DFT results

- CaSnI4 (C2/m): rev-vdW-DF2 average I-site bond length (3 nearest neighbors) 3.166 Å
- CdGeI4 (C2/m): rev-vdW-DF2 average I-site bond length (3 nearest neighbors) 3.018 Å
- BiSeI (P21/m): HSE06+D3 average I-site bond length (3 nearest neighbors) 3.266 Å